Computed values

Task: estimate the DFT-LDA result for 1T-HfS₂ (space group P-3m1, #164) (+1% biaxial strain in (0001), no Poisson relaxation).
Answer: strain energy 2.096 meV/atom and mean in-plane stress σ∥ (positive = tensile) 1.745 GPa

Q: What does SevenNet-l3i5 (machine-learned potential) give for CuO (space group P4₂/mmc, #131) (ε_biax = +2.4% in the (001) plane)?
A: The strain energy is 7.020 meV/atom and the mean in-plane stress σ∥ (positive = tensile) is 4.160 GPa.

Q: What does PET-OMat-S (machine-learned potential) give for a two-dimensional crystal of ordered In₀.₇₅Ga₀.₂₅Se (+2.4% in-plane uniaxial strain perpendicular to the shortest lattice vector)?
A: The strain energy is 2.934 meV/atom and the σ2D (uniaxial, tensile positive) is 1.111 N/m.

Q: What does WC give for natroxalate (CNaO₂) (+1% strain along [010], no Poisson relaxation)?
A: The strain energy is 0.388 meV/atom and the uniaxial stress (tension positive) is 1.024 GPa.